[HSE06 on r²SCAN+rVV10 geometries] antipolar orthorhombic (Pbca) ZrO2 with Ge on 6.25% of the cation sites, clamped to the polar phase's (001) plane at -2% biaxial strain, in its own lowest orientation, one quasi-random Zr30Ge2O64 cell (remark: not checked against measurements): calculated energy band gap (counting any defect levels) = 5.01 eV
[r²SCAN+rVV10] polar orthorhombic HfO₂ (space group Pca2_1) with 12.5% of the cations replaced by Lu and 12.5% by Ta, zero stress, single Hf₂₄Lu₄Ta₄O₆₄ SQS, single domain, axis 1 ∥ long axis, axis 3 ∥ P (fluorite reference) (remark: not checked against measurements): elastic stiffness constant C44 = 95 GPa, elastic stiffness constant C55 = 94 GPa, elastic stiffness constant C66 = 136 GPa
[transition-state theory on ωB97M-V//r²SCAN+rVV10] methylated amorphous SiO₂ with 2.8 Si-CH₃/nm² and 1.4 OH/nm² (model of SiOCH), reaction O-H* + SiH3(NiPr2) → O-SiH3* + HNiPr2 (SiH3(NiPr2) = (diisopropylamino)silane), surface cell area 1.45 nm², p = 10 Pa (remark: r2SCAN+rVV10 missed its lab check on sticking probabilities; one patch of a glass that a learned potential made; the slab may have a lower form): log10(net TOF / s⁻¹) at 150 °C, without competing reactions = 1.3, log10(net TOF / s⁻¹) at 250 °C, without competing reactions = 0.5, log10(net TOF / s⁻¹) at 350 °C, without competing reactions = 0.0, log10(net TOF / s⁻¹) at 450 °C, without competing reactions = -0.4
[HSE06 on r²SCAN+rVV10 geometries] m-phase Hf₀.₅Zr₀.₅O₂ with P21/c symmetry, epitaxially strained to the (001) plane of the polar phase at -1% biaxial strain, in its own lowest-energy orientation, single Hf₁₆Zr₁₆O₆₄ SQS (remark: not checked against measurements): energy above the polar Pca2_1 film = -53.6 meV per formula unit